| crystal | system | functional | remark | result |
|---|---|---|---|---|
| EtSH adsorbed on bare β-Si3N4(10-10) | coverage 0.76 per nm², intact | rev-vdW-DF2//r2SCAN+rVV10 | not checked against measurements | E<sub>ads</sub> (negative for stable adsorption) -1.73 eV |
| Ru(dmpd)2 adsorbed on Ru(0001) precovered with 5.0 H per nm² | 1.59 nm² cell, dmpd: 2,4-dimethylpentadienyl | optB88-vdW//rev-vdW-DF2 | the same calculation in rev-vdW-DF2 missed its lab check on clean surfaces; the search may have missed a lower arrangement of the layer | adsorption energy (negative values indicate binding) -1.32 eV; weakening of adsorption relative to the clean surface (positive if weaker) 0.09 eV |
| MoCl<sub>5</sub> on hydroxylated β-Ga<sub>2</sub>O<sub>3</sub>(010) with 5.8 nm⁻² terminal and 5.8 nm⁻² bridging OH | coverage 0.73 per nm², intact | RPBE-D3//r2SCAN+rVV10 | not checked against measurements; at best metastable, as a reacted form is lower in r2SCAN+rVV10; a bond of the surface opens | E<sub>ads</sub> (negative for stable adsorption) -1.85 eV |
| AlI(ads) on (Al,Rh)-terminated RhAl(110) with F preadsorbed at 13.8 nm⁻² | 1.01 nm² cell | rev-vdW-DF2 | this method missed its lab check on clean surfaces; the surface itself rearranges; the layer rearranges into a lower form than its reference; an adsorbed state may be short-lived; may include a further rebuilding of the surface; the layer is metastable | adsorption energy (negative values indicate binding) -4.18 eV; weakening of adsorption relative to the clean surface (positive if weaker) -1.08 eV |
| AlH(CH<sub>3</sub>)<sub>2</sub> adsorbed on Al-terminated Al<sub>3</sub>Ta(110) precovered with 17.9 Ta per nm² | 1.4 nm² cell | rev-vdW-DF2 | this method missed its lab check on clean surfaces; it may split as it lands | adsorption energy (negative values indicate binding) -3.61 eV; weakening of adsorption relative to the clean surface (positive if weaker) -1.91 eV |
| O<sub>2</sub>/m-ZrO<sub>2</sub>(001) (clean surface) | coverage 0.93 per nm², intact | RPBE-D3//r2SCAN+rVV10 | not checked against measurements; the surface is metastable, as it has a lower form | E<sub>ads</sub> (negative for stable adsorption) -0.03 eV |
| Co(acac)2 adsorbed on Si-terminated CoSi2(111) precovered with 8.1 H per nm² | 1.49 nm² cell, acac: acetylacetonate | rev-vdW-DF2 | this method missed its lab check on clean surfaces; the layer has a lower arrangement that the search missed | adsorption energy (negative values indicate binding) -2.05 eV |
| Mo(C<sub>6</sub>H<sub>6</sub>)<sub>2</sub> adsorbed on the Mo(321) surface precovered with 10.8 × 10^14 NH/cm² | 1.67 nm² cell | r2SCAN+rVV10//rev-vdW-DF2 | the same calculation in rev-vdW-DF2 missed its lab check on clean surfaces; an adsorbed state may be short-lived; it may split as it lands | adsorption energy (negative values indicate binding) -0.73 eV |
| CO on α-cristobalite SiO<sub>2</sub> (101) with 4.9 Cl per square nanometre | coverage 0.61 per nm², intact | ωB97M-V//r2SCAN+rVV10 | not checked against measurements | E<sub>ads</sub> (negative for stable adsorption) -0.17 eV |
| SF<sub>6</sub> on a fluorinated bixbyite Y<sub>2</sub>O<sub>3</sub>(111) slab with 3.1 F in bridging sites per nm² | coverage 0.52 per nm², intact | r2SCAN+rVV10 | not checked against measurements | E<sub>ads</sub> (negative for stable adsorption) -0.50 eV |
| CH3OH adsorbed on Rh(111) precovered with 1.9 (EtCp) per nm² | 1.57 nm² cell | RPBE//rev-vdW-DF2 | the same calculation in rev-vdW-DF2 missed its lab check on clean surfaces | adsorption energy (negative values indicate binding) 0.02 eV |
| MeOH adsorbed on fluorinated hexagonal La2O3(0001), with 15.0 F per nm² | coverage 0.83 per nm², intact | RPBE-D3//r2SCAN+rVV10 | not checked against measurements; one of several forms of this termination; the surface is metastable, as it has a lower form; a bond of the surface opens | E<sub>ads</sub> (negative for stable adsorption) -0.74 eV |
| RuCp2 adsorbed on bare tetragonal SrTiO3(001), SrO-ended | coverage 0.83 per nm², intact | HSE06-D3//r2SCAN+rVV10 | not checked against measurements; the real surface's reconstruction is left out | E<sub>ads</sub> (negative for stable adsorption) -1.35 eV |
| adsorbed Al(CH<sub>3</sub>)F<sub>2</sub> on Al/Ru-terminated RuAl(110) | - | optB88-vdW//rev-vdW-DF2 | the same calculation in rev-vdW-DF2 missed its lab check | adsorption energy (negative values indicate binding) -1.67 eV; reaction energy to form it from solid aluminum and gaseous CH<sub>4</sub>, HF and H<sub>2</sub> -4.02 eV |
| HBr on Ge(111) terminated by one H atom per surface Ge atom | coverage 0.80 per nm², intact | HSE06-D3//r2SCAN+rVV10 | not checked against measurements | E<sub>ads</sub> (negative for stable adsorption) -0.22 eV |
| GeH4 adsorbed on hydroxylated bixbyite In2O3(111), with 3.4 bridging OH per nm² | coverage 0.56 per nm², intact | r2SCAN+rVV10 | not checked against measurements | E<sub>ads</sub> (negative for stable adsorption) -0.41 eV |
| CCTBA adsorbate on a pristine platinum(111) surface | coverage 0.94 per nm², intact | rev-vdW-DF2 | the same calculation in r2SCAN+rVV10 missed its lab check; partly dissociated, with a bond stretched by over 18%; at best metastable, as a reacted form is lower in r2SCAN+rVV10 | E<sub>ads</sub> (negative for stable adsorption) -4.84 eV |
| PF3 adsorbed on Si-terminated PtSi(011) (axes b < a < c) precovered with 12.7 Pt per nm² | 1.58 nm² cell | RPBE//rev-vdW-DF2 | the same calculation in rev-vdW-DF2 missed its lab check on clean surfaces; the surface itself rearranges; the layer rearranges into a lower form than its reference; an adsorbed state may be short-lived; the layer has a lower arrangement that the search missed; the layer is metastable | adsorption energy (negative values indicate binding) -0.89 eV |
| SiH<sub>3</sub>Cl coadsorbed with a pre-existing CH<sub>3</sub> adlayer (10.3 per nm²) on Si-terminated C54-TiSi<sub>2</sub>(111) | 1.36 nm² cell | RPBE//rev-vdW-DF2 | the same calculation in rev-vdW-DF2 missed its lab check on clean surfaces; the surface itself rearranges; the layer rearranges into a lower form than its reference; the layer has a lower arrangement that the search missed; may include a further rebuilding of the surface | adsorption energy (negative values indicate binding) 0.14 eV |
| Hf(NMe2)4 adsorbed on fluorinated anatase TiO2(001), with 4.7 terminal F per nm² | coverage 0.78 per nm², intact | HSE06-D3//r2SCAN+rVV10 | not checked against measurements; the real surface's reconstruction is left out; at best metastable, as a reacted form is lower in r2SCAN+rVV10 | E<sub>ads</sub> (negative for stable adsorption) -3.05 eV |
| ZrCl4 adsorbed on bare TiC(100) | coverage 0.82 per nm², intact | r2SCAN+rVV10 | this method missed its lab check | E<sub>ads</sub> (negative for stable adsorption) -2.87 eV |
| NO on fluorinated r-SnO<sub>2</sub>(110) with terminal and bridging F densities of 4.7 and 4.7 nm⁻² | coverage 0.78 per nm², intact | RPBE-D3//r2SCAN+rVV10 | not checked against measurements; the gap nearly closes, so it's sensitive to the cell and method; depends on the slab's thickness | E<sub>ads</sub> (negative for stable adsorption) -0.80 eV |
| SiH<sub>2</sub>I<sub>2</sub> adsorbed on a bare AlN(10-10) slab | coverage 1.08 per nm², intact | r2SCAN+rVV10 | not checked against measurements; at best metastable, as a reacted form is lower in r2SCAN+rVV10 | E<sub>ads</sub> (negative for stable adsorption) -3.29 eV |
| ZrCl<sub>4</sub> adsorbate on fluorinated MgO(111), σ(bridging F) = 13.1 nm⁻² | coverage 1.09 per nm², intact | rev-vdW-DF2//r2SCAN+rVV10 | not checked against measurements | E<sub>ads</sub> (negative for stable adsorption) -0.31 eV |